Calculated properties

formula & symmetry & method & result \\
\hline
trigonal ThKCsBr₆ & P3̄1c & r2SCAN+rVV10 & ab-plane hole mass 17 m₀; hole eff. mass (c direction) 6.5 m₀ \\
BaCdGeS4 & Fdd2 & r2SCAN+rVV10 & hole eff. mass (c direction) 2.4 m₀; hole effective mass along the b axis 3.8 m₀; a-axis hole mass mh,a 6.1 m₀ \\
monoclinic La₂OSe₂ & P2₁/c & r2SCAN & effective hole mass along a direction tilted 3° from the c axis 0.53 m₀; hole effective mass along the b axis 3.5 m₀; m* of holes at 3° from the normal to (100) 9.7 m₀ \\
DyTmCu2O4 & P-3m1 & r2SCAN & ab-plane hole mass 2.5 m₀; hole eff. mass (c direction) 12 m₀ \\